Calculated properties

crystal, system, theory, remark, result
bilayer of GaSe-type Ga2SSe (Se-Ga-Ga-S from the bottom) on GaSe-type Ga2SSe (S-Ga-Ga-Se from the bottom) with its upper layer shifted 1/6 of the cell's long diagonal from AbbA AbbA stacking, "sites lettered from the bottom, anions in capitals, AbbA BccB is at 1/3", r2SCAN+rVV10, not checked against measurements, energy difference ΔE from the AbbA BccB stacking order 37.25 meV per unit cell; d_int (distance between the layers' facing atomic planes) 3.684 Å; potential step ΔV (upper minus lower vacuum) -2.5 mV
a bilayer of GaSe-type In2SSe (Se-In-In-S from the bottom) on GaSe-type In2SSe (S-In-In-Se from the bottom) in AbbA AbbA stacking, "sites lettered from the bottom, anions in capitals", HSE06-D3(BJ) on r2SCAN+rVV10 geometries, "not checked against measurements; sensitive to the layer spacing, which this method didn't relax", energy difference ΔE from the AbbA BccB stacking order 126.95 meV per unit cell